DFT results

Task: estimate the DFT-PBEsol result for Zn2PbSe4 [I-42m] (remark: doubtful: differences from other cells or methods may come from unequal k-meshes, smearings or other settings).
Answer: elastic constant C44 22.28 GPa

Task: estimate the N12 result for monoclinic C10H6Tl2F4N4 [C2/m, No. 12] (under 1 GPa) (remark: doubtful).
Answer: hole mass (harmonic mean over directions) 2.399 m_e

Q: What does PET-OMat-S (machine-learned potential) give for trigonal AlGa2N3 [P3m1, No. 156] (+1% isotropic strain within the (0001) plane)?
A: The volume is 11.6 Å³ per atom.

Task: estimate the HSEsol result for monoclinic Co2Ti5 [C2/c, No. 15] (under 10 GPa) (remark: doubtful: the cell's symmetry or starting geometry may have kept it from a lower structure).
Answer: volume 13.8 Å³ per atom

Task: estimate the DFT-PBEsol result for Co2PtNiSi4 [Amm2].
Answer: magnetic moment 0.07 μB per atom

Task: estimate the rev-vdW-DF2 result for orthorhombic europium tribromide [Cmcm, No. 63].
Answer: density of states within about 0.2 eV of the Fermi level 2.107 states/eV per atom, spin polarisation near the Fermi level 93.81 % and largest spin moment on one atom 6.268 μB

Q: What does HSE06@PBE give for Ge2SeTe [P21/m] (+1.12% shear strain between [100] and [010]) (remark: doubtful: the k-points may have missed a band edge, or a crossing of bands)?
A: The theoretical smallest direct gap is 0.489 eV.

Task: estimate the MACE-MPA-0+D3(BJ) (machine-learned potential) result for tetragonal HgZn2S2Te [I-4m2, No. 119].
Answer: volume 24.5 Å³ per atom

Task: estimate the r2SCAN+rVV10 result for rhombohedral Fe3Cr5Mn3Si5 [R3m, No. 160] (-3% isotropic strain within the (0001) plane).
Answer: spin polarisation near the Fermi level -34.40 % and largest spin moment on one atom 1.711 μB

Task: estimate the DFT-HSE06 result for monoclinic SnPb3S4 [C2/c, No. 15].
Answer: theoretical band gap 0.54 eV

Q: What does r2SCAN+rVV10 give for monoclinic PbAs [C2/m, No. 12]?
A: The shortest distance from As to its first shell of neighbours is 2.431 Å and the longest distance from As to its first shell of neighbours is 2.432 Å.

Task: estimate the DFT-HSE06 result for monoclinic HoNaO2 [C2/m, No. 12] (P2/m site ordering, fraction of unlike pairs = 50%).
Answer: theoretical band gap 5.33 eV

Q: What does DFT-r2SCAN give for Ti3Mo4 [I4/mmm] (at 5 GPa)?
A: The volume is 15.6 Å³ per atom.

Q: What does DFT-r2SCAN give for Nb4W5 [C2/m]?
A: The mean distance from the Nb site to its 8 nearest neighbours is 2.804 Å.

Q: What does DFT-PBEsol give for tetragonal Ca3GeSe4 [P4/mmm, No. 123]?
A: The elastic constant C13 is 17.74 GPa, the elastic constant C33 is 125.9 GPa, the elastic constant C44 is 23.59 GPa, the Poisson's ratio (Hill average) is 0.238, the longitudinal speed of sound in a polycrystal is 4.854 km/s and the transverse speed of sound in a polycrystal is 2.846 km/s.

Task: estimate the DFT-r2SCAN result for orthorhombic NiMnFe2Ge8 [Immm, No. 71] (remark: doubtful).
Answer: volume 17.1 Å³ per atom

Q: What does DFT-HSE06 give for cubic TiZr3O8 [P-43m, No. 215] (remark: doubtful)?
A: The hole mass (harmonic mean over directions) is 2.300 m_e.

Task: estimate the MACE-MPA-0 (machine-learned potential) result for tetragonal CdAg2SiO4 [I-4, No. 82].
Answer: formation energy -1.41 eV per atom

Q: What does SevenNet-l3i5 (machine-learned potential) give for monoclinic Sn6AgPd2 [C2/m, No. 12] (remark: without LO-TO splitting)?
A: The highest zone-center phonon is 133 cm⁻¹.

Q: What does DFT-PBEsol give for monoclinic WCaO3 [P2_1/c, No. 14]?
A: The density is 7.235 g/cm³, the mean distance to the nearest neighbour is 1.979 Å, the lattice constant a is 6.300 Å, the lattice constant b is 6.367 Å, the lattice constant c is 7.090 Å and the β of the conventional cell is 118.6 °.

Q: What does DFT-PBEsol give for orthorhombic Ru3Mo [Pmm2, No. 25] (-1% axial strain in the [010] direction)?
A: The density of states within about 0.2 eV of the Fermi level is 0.889 states/eV per atom, the mean Fermi velocity is 4.613 10⁵ m/s, the energy relative to the unstrained cell is 2.469 meV/atom and the uniaxial stress, positive in tension is -5.609 GPa.

Q: What does DFT-HSE06 give for trigonal ScGeIO6 [P312, No. 149] (remark: doubtful: the cell's symmetry or starting geometry may have kept it from a lower structure)?
A: The theoretical smallest direct gap is 2.428 eV and the median energy of the optical transitions is 8.089 eV.

Task: estimate the rVV10 result for orthorhombic tantalum(IV) telluride [Fmm2, No. 42].
Answer: density of states within about 0.2 eV of the Fermi level 0.938 states/eV per atom and mean Fermi velocity 2.585 10⁵ m/s

Q: What does DFT-PBEsol give for Nb2V3Mo2 [R-3m]?
A: The lowest optical phonon at the zone centre (negative if imaginary) is 152.7 cm⁻¹.

Q: What does DFT-HSE06 give for In2PSb [Pmc21]?
A: The density is 5.286 g/cm³, the mean distance to the nearest neighbour is 2.630 Å, the lattice constant a is 4.382 Å, the lattice constant b is 7.607 Å, the lattice constant c is 7.208 Å and the mean distance from the In site to its 4 nearest neighbours is 2.696 Å.

Task: estimate the DFT-HSE06 result for monoclinic Zn2Ca3SrN2As2 [Pm, No. 6].
Answer: volume 20.6 Å³ per atom

Q: What does DFT-HSE06 give for rhombohedral AlNi2PtSc4 [R-3m, No. 166] (-0.5% isotropic strain within the (0001) plane)?
A: The volume is 17.2 Å³ per atom.

Q: What does rVV10 give for monoclinic C8H12 [C2/c, No. 15] (remark: without LO-TO splitting)?
A: The highest zone-center phonon is 3122 cm⁻¹.

Q: What does PET-OMAD-S (machine-learned potential) give for In2GaAl2Sb5 [I-4m2]?
A: The lowest optical phonon at the zone centre (negative if imaginary) is 37.71 cm⁻¹.

Task: estimate the TASK result for hexagonal LaSH [P-6m2, No. 187] (under 12 GPa).
Answer: hole mass (harmonic mean over directions) 0.423 m_e

Q: What does LAK give for trigonal AlAsSiS [P3m1, No. 156] (-1% isotropic strain within the (0001) plane)?
A: The onset of strong absorption (10 per μm) is 3.247 eV, the reflectance at 589 nm is 23.54 %, the refractive index at 589 nm is 2.885, the extinction coefficient at 589 nm is 0.000, the refractive index at 193 nm is 2.377 and the extinction coefficient at 193 nm is 1.889.

Task: estimate the TPSS result for Zr2TaTe6 [C2/m].
Answer: density of states within about 0.2 eV of the Fermi level 0.468 states/eV per atom